Calculated properties

hexagonal AuCuSn2 [P-6m2], (11-20) facet, 8.5 Å film
functional: r²SCAN
work function Φ: 4.53 eV